Simulation summary

Q: What does HSE give for In on Si's site in 4H-SiC (P63mc) (4H polytype, charge 0, spin 1/2, on the hexagonal site of Si, about C1 symmetry, nucleus: Si with 4 C at 1.86 to 1.90 Å, 1.86 Å from the atom with the most spin) (remark: the isotropic part lacks core polarization)?
A: The isotropic ²⁹Si hyperfine coupling a is 28.0 MHz and the axial ²⁹Si hyperfine coupling b (A∥ = a + 2b) is -2.57 MHz.

Q: What does DD-PBE0 on HSE06 geometries give for the Hᵢ–Ag_Si pair in Si (charge -1, spin 1/2, about Cs symmetry, nucleus: Si with 4 Si at 2.36 to 2.37 Å, 3.84 Å from the atom with the most spin, mean of 2 alike) (remark: not fully relaxed; the isotropic part lacks core polarization)?
A: The isotropic ²⁹Si hyperfine coupling a is -27.6 MHz and the axial ²⁹Si hyperfine coupling b (A∥ = a + 2b) is -4.11 MHz.

Task: estimate the HSE result for the Hᵢ–P_Si pair in β-Si₃N₄ (charge -1, spin 1/2, about C1 symmetry, nucleus: Si with 4 N at 1.74 to 1.75 Å, 3.0 Å from the atom with the most spin) (remark: this charge is never the stable one; the isotropic part lacks core polarization).
Answer: isotropic ²⁹Si hyperfine coupling a -33.2 MHz and axial ²⁹Si hyperfine coupling b (A∥ = a + 2b) -1.69 MHz

Q: What does PBEsol on HSE06 geometries give for the Ge_Si–B_Si pair in quartz (SiO₂) (No. 154) (charge 0, spin 1/2, about C1 symmetry, nucleus: Si with 4 O at 1.61 to 1.62 Å, 3.65 Å from the atom with the most spin) (remark: the isotropic part lacks core polarization)?
A: The isotropic ²⁹Si hyperfine coupling a is 1.75 MHz and the axial ²⁹Si hyperfine coupling b (A∥ = a + 2b) is -0.34 MHz.